Calculated properties

Task: estimate the HSE06 hybrid DFT result for Mg6 O8 Zr1 (space group Fm-3m).
Answer: theoretical band gap 6.21 eV

Q: What does DFT-LDA give for half-Heusler HfRhBi?
A: The formation energy is -0.69 eV/atom.